DFT results

With PBEsol, we obtain for IrRu (P4/mmm) a near-Fermi-level density of states (DOS, window half-width ≈ 0.4 eV) of 0.904 states/eV per atom. With WC, we obtain for TaPt3Se8 (P2/m, no. 10) (+3.6% biaxial strain in the (100) plane) (remark: doubtful: the average over energy may be far from the value at the Fermi level itself, and can even change the other way) a near-Fermi-level density of states (DOS, window half-width ≈ 0.4 eV) of 0.402 states/eV per atom. Calculations on δ3-MoN (+1.6% biaxial strain in the (0001) plane) with optB86b-vdW yield a near-Fermi-level density of states (DOS, window half-width ≈ 0.4 eV) of 0.381 states/eV per atom. With r2SCAN, we obtain for CoNi3Si8 (Pm-3m) (remark: doubtful) a near-Fermi-level density of states (DOS, window half-width ≈ 0.4 eV) of 0.138 states/eV per atom. Calculations on Ni4B3 (C2/c) (-1% biaxial strain in the (100) plane) with vdW-DF-C09 yield a near-Fermi-level density of states (DOS, window half-width ≈ 0.4 eV) of 0.431 states/eV per atom, an E(ε) − E(0) of 2.201 meV/atom and an average in-plane stress (σ_xx + σ_yy)/2 (tensile > 0) of -4.564 GPa. Calculations on WMo (I4_1/amd, no. 141) with PBEsol yield a near-Fermi-level density of states (DOS, window half-width ≈ 0.4 eV) of 0.577 states/eV per atom and an energy relative to the ordered Cmmm structure of -0.019 meV/atom. Calculations on NbTi2MoS8 (P-6m2, no. 187) (+1.6% uniaxial strain along [11-20]) with LDA yield a near-Fermi-level density of states (DOS, window half-width ≈ 0.4 eV) of 0.426 states/eV per atom. With LDA, we obtain for ZrTi2FeNi2 (P2_1/m, no. 11) (+2% biaxial strain in the (001) plane, other dimensions held) a near-Fermi-level density of states (DOS, window half-width ≈ 0.4 eV) of 0.811 states/eV per atom.